Relaxed structures from a DFT study of the reaction Al(C2H5)3* → Al(C2H5)2* + C2H5* on Al/Sc-terminated Al3Sc(111) precovered with 6.9 Cl per nm²

They can include metastable forms and reference structures, such as a clean host or a free molecule. Learned potentials proposed many of the starting structures, and made any amorphous part.

A slab (Al48Cl8Sc16), relaxed in rev-vdW-DF2 with the first 32 atoms held:
72
Lattice="11.5808 0 0 -5.7904 10.0292 0 0 0 27.5" pbc="T T F"
Sc 0 0 6
Al 2.895 0 6
Sc 5.79 0 6
Al 8.686 0 6
Al -1.448 2.507 6
Al 1.448 2.507 6
Al 4.343 2.507 6
Al 7.238 2.507 6
Sc -2.895 5.015 6
Al 0 5.015 6
Sc 2.895 5.015 6
Al 5.79 5.015 6
Al -4.343 7.522 6
Al -1.448 7.522 6
Al 1.448 7.522 6
Al 4.343 7.522 6
Al 1.448 0.836 8.364
Al 4.343 0.836 8.364
Al 7.238 0.836 8.364
Al 10.133 0.836 8.364
Sc 0 3.343 8.364
Al 2.895 3.343 8.364
Sc 5.79 3.343 8.364
Al 8.686 3.343 8.364
Al -1.448 5.85 8.364
Al 1.448 5.85 8.364
Al 4.343 5.85 8.364
Al 7.238 5.85 8.364
Sc -2.895 8.358 8.364
Al 0 8.358 8.364
Sc 2.895 8.358 8.364
Al 5.79 8.358 8.364
Al -0.032 1.615 10.745
Al 5.78 1.662 10.67
Al -1.493 4.228 10.735
Al 1.473 4.183 10.742
Sc -0.01 6.691 10.704
Al 2.861 6.67 10.726
Al -1.446 9.18 10.662
Al 1.47 9.169 10.693
Sc 2.888 1.656 10.755
Sc 8.669 1.684 10.753
Al 4.342 4.17 10.764
Al 7.25 4.157 10.788
Al -2.911 6.666 10.79
Sc 5.768 6.686 10.795
Al -4.358 9.215 10.791
Al 4.33 9.19 10.818
Al 4.472 2.399 12.992
Al -1.37 2.544 13.005
Al 1.386 2.566 12.994
Al 5.752 4.943 13.032
Al -0.014 5.006 13.02
Al -4.274 7.529 13.043
Al -1.417 7.646 13.025
Sc 0.004 9.999 12.956
Al 2.746 9.986 13.039
Al 1.451 7.535 13.127
Al 4.217 7.557 13.096
Al 7.169 2.436 13.2
Sc 2.885 4.986 13.217
Al -2.814 9.981 13.19
Sc 0.005 0 13.32
Sc 8.679 5.005 13.322
Cl 10.415 1.559 15.056
Cl 1.939 3.456 15.051
Cl 4.677 5.086 15.058
Cl -0.951 5.436 15.072
Cl 7.661 6.686 15.1
Cl 4.785 8.389 15.122
Cl 1.888 0.146 15.175
Cl 7.764 3.389 15.184
